crystal  space group  theory  atomic volume [Å³ per atom]
Al₄As₃P  P4̄3m, no. 215  PBEsol  23